Crystal	Symmetry	System	Method	Remark	Result
AuSnSb	Pbca	(001) slab, 19.7 Å thick film	DFT-PBEsol	-	density of states N(E) averaged over approximately EF ± 0.2 eV 0.373 states/eV per atom
Ta₅Mo₂	I4/mmm	(001) slab, 11.4 Å thick film	DFT-PBEsol	-	density of states N(E) averaged over approximately EF ± 0.2 eV 1.022 states/eV per atom
NpPd₂Si₂	I4/mmm	-	DFT-PBEsol	not the ground state	density of states N(E) averaged over approximately EF ± 0.2 eV 1.829 states/eV per atom; spin polarization near EF 61.58 %; largest single-site spin moment (m_max) 3.411 μ_B
IrNiCu2	P4mm	(110) surface, 9.2 Å film	DFT-r2SCAN	-	density of states N(E) averaged over approximately EF ± 0.2 eV 1.187 states/eV per atom
LaScNiP₂	P6₃mc	(101̄0) slab, 10.4 Å thick film	DFT-r2SCAN	-	density of states N(E) averaged over approximately EF ± 0.2 eV 0.483 states/eV per atom
Rh₃Ni₇	C2/m	(110) slab, 13.8 Å thick film	DFT-PBEsol	-	density of states N(E) averaged over approximately EF ± 0.2 eV 1.647 states/eV per atom; spin polarization near EF -37.68 %; largest single-site spin moment (m_max) 0.786 μ_B
Fe₄Ni₅	I4/mmm	(100) slab, 11.3 Å thick film	DFT-r2SCAN	-	density of states N(E) averaged over approximately EF ± 0.2 eV 0.840 states/eV per atom; spin polarization near EF -65.72 %; largest single-site spin moment (m_max) 3.219 μ_B
ZrTaSnSe₆	Cm	two-dimensional crystal, number of layers: 2	HSE06+D3(BJ)	-	density of states N(E) averaged over approximately EF ± 0.2 eV 0.195 states/eV per atom
Mg₄YAg	Pmma	(001) slab, 15.3 Å thick film	DFT-r2SCAN	-	density of states N(E) averaged over approximately EF ± 0.2 eV 0.585 states/eV per atom
Rh2Ga2Ge	P-3m1	(10-10) surface, 14.3 Å film	DFT-r2SCAN	-	density of states N(E) averaged over approximately EF ± 0.2 eV 0.497 states/eV per atom
SrPtAuSn2	-	(100) film, about 9 Å thick (on the ordered crystal's own axes), with Pb for the outermost Sn	mBEEF	doubtful	density of states N(E) averaged over approximately EF ± 0.2 eV 0.468 states/eV per atom
BaIn2Ga2	I4/mmm	(100) surface, 9.5 Å film	MS-B86bl	-	density of states N(E) averaged over approximately EF ± 0.2 eV 0.532 states/eV per atom
Sc5AuAl4	P4/mmm	(101) surface, 9.9 Å film	DFT-r2SCAN	-	density of states N(E) averaged over approximately EF ± 0.2 eV 0.717 states/eV per atom
Fe₅Co₂Pt₂Ni	P4mm	(110) slab, 3.8 Å thick film	r²SCAN+rVV10	-	density of states N(E) averaged over approximately EF ± 0.2 eV 0.743 states/eV per atom; spin polarization near EF -54.54 %; largest single-site spin moment (m_max) 3.440 μ_B
ordered HfS₀.₅Te₁.₅	C2/m	two-dimensional crystal, number of layers: 2	r²SCAN+D3(BJ)	-	density of states N(E) averaged over approximately EF ± 0.2 eV 0.135 states/eV per atom
IrTe5	C2/m	-	r²SCAN+SOC	-	density of states N(E) averaged over approximately EF ± 0.2 eV 0.458 states/eV per atom
PtNi₃Al₆	P3m1	(112̄0) slab, 6.1 Å thick film	DFT-r2SCAN	doubtful	density of states N(E) averaged over approximately EF ± 0.2 eV 0.463 states/eV per atom
Zr₂Ag₃	I4/mmm	(110) slab, 7.1 Å thick film	DFT-r2SCAN	-	density of states N(E) averaged over approximately EF ± 0.2 eV 0.894 states/eV per atom
Ru3Ir	Pmmn	-	DFT (LDA)	-	density of states N(E) averaged over approximately EF ± 0.2 eV 0.829 states/eV per atom
AuSn₅P₄	I4/mmm	(100) slab, 7.8 Å thick film	DFT (LDA)	doubtful	density of states N(E) averaged over approximately EF ± 0.2 eV 0.399 states/eV per atom
Sr₂Pt₂In	C2/c	(010) slab, 8.9 Å thick film	DFT-PBEsol	-	density of states N(E) averaged over approximately EF ± 0.2 eV 0.456 states/eV per atom
Hf₂Zr₂S₅Te₃	Pm	two-dimensional crystal, number of layers: 3	r²SCAN+D3(BJ)-ATM	-	density of states N(E) averaged over approximately EF ± 0.2 eV 0.111 states/eV per atom
Ti3W2Zn	P4/mmm	(110) surface, 4.5 Å film	r²SCAN+SOC	-	density of states N(E) averaged over approximately EF ± 0.2 eV 1.422 states/eV per atom
Mg₆In₂N	Fm3̄m	(111) slab, 5.1 Å thick film	HSEsol	doubtful	density of states N(E) averaged over approximately EF ± 0.2 eV 0.418 states/eV per atom